YSc2InN4 in Pmm2, #25, +1% (010) biaxial strain by DFT-PBEsol => energy relative to the unstrained cell 2.637 meV/atom, mean in-plane stress, positive in tension 3.526 GPa
Zn2Cu3Ge in R-3m by DFT-PBEsol => resistivity times mean free path, ρλ (along c) 10.69 10⁻¹⁶ Ω m²